Compound & Space group & System & Theory & Remark & Result \\
\hline
zircon-type ScAsO$_{4}$ (110) & - & 9.7 Å film & GGA-PBE & - & average distance from each atom to its closest neighbor 1.791 angstrom; z$_{max}$ − z$_{min}$ of the slab's atomic positions 9.182 angstrom; shortest interatomic distance 1.708 angstrom \\
HfSnSe$_{2}$Te$_{2}$ & Pm, No. 6 & 2D sheet, 1 layer & r²SCAN+D3(BJ) & - & average distance from each atom to its closest neighbor 2.737 angstrom; thickness d from the bottommost to the topmost atom 3.509 angstrom; a-axis length 3.828 angstrom; unit-cell edge length b 6.985 angstrom \\
alpha-Ti (0001) & - & 4.6 Å film & GGA-PBEsol & - & average distance from each atom to its closest neighbor 2.629 angstrom; z$_{max}$ − z$_{min}$ of the slab's atomic positions 2.028 angstrom; shortest interatomic distance 2.629 angstrom \\
Pd2SnGe & Pmn21 & (100) surface, 3.6 Å film & LDA & - & average distance from each atom to its closest neighbor 2.471 angstrom; z$_{max}$ − z$_{min}$ of the slab's atomic positions 3.007 angstrom; shortest interatomic distance 2.414 angstrom \\
nickel palladium germanide (NiPdGe$_{2}$) & Pmn2$_{1}$, No. 31 & (100) face, 3.5 Å film & r²SCAN & - & average distance from each atom to its closest neighbor 2.442 angstrom; z$_{max}$ − z$_{min}$ of the slab's atomic positions 2.642 angstrom; shortest interatomic distance 2.442 angstrom \\
ordered Sb$_{2}$Se$_{0.5}$Te$_{2.5}$ & P2/m, No. 10 & 2D sheet, 2 layers & r²SCAN+D3(BJ) & - & average distance from each atom to its closest neighbor 2.993 angstrom; thickness d from the bottommost to the topmost atom 17.67 angstrom; mean layer spacing 10.31 angstrom \\
bunsenite (NiO) & - & (001) face, 8.4 Å film & GGA-PBE & not the ground state & average distance from each atom to its closest neighbor 2.082 angstrom; z$_{max}$ − z$_{min}$ of the slab's atomic positions 6.348 angstrom; shortest interatomic distance 2.074 angstrom \\
Ti2AgCu & P4mm & (110) surface, 6.7 Å film & GGA-PBEsol & - & average distance from each atom to its closest neighbor 2.606 angstrom; z$_{max}$ − z$_{min}$ of the slab's atomic positions 4.545 angstrom; shortest interatomic distance 2.487 angstrom \\
cubic ZrN (001) & - & 11.4 Å film & r²SCAN & - & average distance from each atom to its closest neighbor 2.251 angstrom; z$_{max}$ − z$_{min}$ of the slab's atomic positions 9.302 angstrom; shortest interatomic distance 2.188 angstrom \\
SrTaNO$_{2}$ (010) & Pmc2$_{1}$, No. 26 & 23.0 Å film & GGA-PBEsol & - & average distance from each atom to its closest neighbor 2.052 angstrom; z$_{max}$ − z$_{min}$ of the slab's atomic positions 22.06 angstrom; shortest interatomic distance 1.787 angstrom \\
ordered NbSe$_{1.5}$S$_{0.5}$ & - & 2D sheet & GGA-PBEsol & - & average distance from each atom to its closest neighbor 2.511 angstrom; thickness d from the bottommost to the topmost atom 3.477 angstrom; a-axis length 6.765 angstrom; unit-cell edge length b 11.77 angstrom; mean S–neighbor distance (3 nearest neighbors) 2.441 angstrom; mean Se–neighbor distance (3 nearest neighbors) 2.592 angstrom \\
cadmium oxide (CdO) & F$\bar{4}$3m, No. 216 & (110) face, 5.5 Å film & GGA-PBE & - & average distance from each atom to its closest neighbor 2.126 angstrom; z$_{max}$ − z$_{min}$ of the slab's atomic positions 3.614 angstrom; shortest interatomic distance 2.088 angstrom \\
Ru-Fe-Ni compound RuFe$_{2}$Ni$_{3}$ & P4/mmm, No. 123 & (110) face, 7.1 Å film & GGA-PBEsol & - & average distance from each atom to its closest neighbor 2.435 angstrom; z$_{max}$ − z$_{min}$ of the slab's atomic positions 5.349 angstrom; shortest interatomic distance 2.420 angstrom \\
ordered In$_{0.4}$Al$_{0.6}$As (100) & I$\bar{4}$m2, No. 119 & 4.1 Å film & GGA-PBEsol & - & average distance from each atom to its closest neighbor 2.450 angstrom; z$_{max}$ − z$_{min}$ of the slab's atomic positions 3.020 angstrom; shortest interatomic distance 2.391 angstrom \\
ordered Cd$_{0.5}$Zn$_{0.5}$O & - & (11$\bar{2}$0) thin film, about 8 Å thick (on the ordered crystal's own axes), with Mg for the outermost Cd & GGA-PBEsol & - & average distance from each atom to its closest neighbor 1.962 angstrom; thickness d from the bottommost to the topmost atom 6.895 angstrom; nearest-neighbour separation between a substitutional atom and the host film 1.892 angstrom \\
Ru-Rh compound RuRh & R$\bar{3}$m, No. 166 & (11$\bar{2}$0) face, 5.3 Å film & GGA-PBEsol & - & average distance from each atom to its closest neighbor 2.530 angstrom; z$_{max}$ − z$_{min}$ of the slab's atomic positions 3.781 angstrom; shortest interatomic distance 2.520 angstrom \\
In2Ga3PAs4 & I-4m2 & (100) surface, 8.2 Å film & GGA-PBEsol & - & average distance from each atom to its closest neighbor 2.468 angstrom; z$_{max}$ − z$_{min}$ of the slab's atomic positions 6.807 angstrom; shortest interatomic distance 2.421 angstrom \\
molybdenum arsenide (MoAs$_{2}$) & C2/m, No. 12 & (100) face, 3.9 Å film & r²SCAN & - & average distance from each atom to its closest neighbor 2.537 angstrom; z$_{max}$ − z$_{min}$ of the slab's atomic positions 2.137 angstrom; shortest interatomic distance 2.532 angstrom \\
ordered Cd$_{0.2}$Zn$_{0.8}$Te (11$\bar{2}$0) & R3m, No. 160 & 8.7 Å film & GGA-PBEsol & - & average distance from each atom to its closest neighbor 2.612 angstrom; z$_{max}$ − z$_{min}$ of the slab's atomic positions 7.552 angstrom; shortest interatomic distance 2.582 angstrom \\
TiMo & Cmmm & (010) surface, 6.9 Å film & GGA-PBEsol & - & average distance from each atom to its closest neighbor 2.641 angstrom; z$_{max}$ − z$_{min}$ of the slab's atomic positions 4.622 angstrom; shortest interatomic distance 2.639 angstrom \\
Ga$_{3}$P$_{2}$As (100) & Imm2, No. 44 & 7.8 Å film & GGA-PBEsol & - & average distance from each atom to its closest neighbor 2.350 angstrom; z$_{max}$ − z$_{min}$ of the slab's atomic positions 6.469 angstrom; shortest interatomic distance 2.324 angstrom \\
3R-WS2 & R3m & sheet, 3 layers & PBE+D3(BJ) & - & average distance from each atom to its closest neighbor 2.409 angstrom; thickness d from the bottommost to the topmost atom 15.27 angstrom; mean layer spacing 6.058 angstrom \\
ordered GaTe$_{0.5}$Se$_{0.5}$ & P3m1, No. 156 & 2D sheet, 2 layers & PBE+D3(BJ) & - & average distance from each atom to its closest neighbor 2.518 angstrom; thickness d from the bottommost to the topmost atom 12.88 angstrom; mean layer spacing 7.848 angstrom \\
TlSbPBr (11$\bar{2}$0) & R3m, No. 160 & 6.0 Å film & GGA-PBEsol & - & average distance from each atom to its closest neighbor 2.715 angstrom; z$_{max}$ − z$_{min}$ of the slab's atomic positions 5.559 angstrom; shortest interatomic distance 2.472 angstrom \\
ordered In$_{0.8}$Al$_{0.2}$Sb (100) & Imm2, No. 44 & 9.1 Å film & GGA-PBEsol & - & average distance from each atom to its closest neighbor 2.756 angstrom; z$_{max}$ − z$_{min}$ of the slab's atomic positions 7.624 angstrom; shortest interatomic distance 2.656 angstrom \\
PtPdSe$_{2}$S$_{2}$ (010) & P2$_{1}$/c, No. 14 & 5.6 Å film & LDA & - & average distance from each atom to its closest neighbor 2.263 angstrom; z$_{max}$ − z$_{min}$ of the slab's atomic positions 3.985 angstrom; shortest interatomic distance 2.142 angstrom \\
14H-CdI$_{2}$ & - & 2D sheet, 2 layers & PBE+D3(BJ) & - & average distance from each atom to its closest neighbor 3.003 angstrom; thickness d from the bottommost to the topmost atom 10.34 angstrom; mean layer spacing 6.861 angstrom \\
MnRhP4 & P2/m & (110) surface, 4.8 Å film & LDA & doubtful & average distance from each atom to its closest neighbor 2.210 angstrom; z$_{max}$ − z$_{min}$ of the slab's atomic positions 2.709 angstrom; shortest interatomic distance 2.179 angstrom \\
PtPdSi2 & Pmn21 & (100) surface, 5.3 Å film & GGA-PBE & - & average distance from each atom to its closest neighbor 2.401 angstrom; z$_{max}$ − z$_{min}$ of the slab's atomic positions 3.367 angstrom; shortest interatomic distance 2.383 angstrom \\
ordered PtGe$_{0.5}$Si$_{0.5}$ (100) & Pmn2$_{1}$, No. 31 & 3.7 Å film & GGA-PBE & - & average distance from each atom to its closest neighbor 2.458 angstrom; z$_{max}$ − z$_{min}$ of the slab's atomic positions 2.994 angstrom; shortest interatomic distance 2.417 angstrom \\
Ge$_{2}$NBr & Pmn2$_{1}$, No. 31 & 2D sheet, 1 layer & rev-vdW-DF2 & - & average distance from each atom to its closest neighbor 2.177 angstrom; thickness d from the bottommost to the topmost atom 7.972 angstrom; a-axis length 3.463 angstrom; unit-cell edge length b 4.195 angstrom \\
FeSbO4 & I41md & (110) surface, 7.1 Å film & GGA-PBE & - & average distance from each atom to its closest neighbor 1.915 angstrom; z$_{max}$ − z$_{min}$ of the slab's atomic positions 6.541 angstrom; shortest interatomic distance 1.835 angstrom \\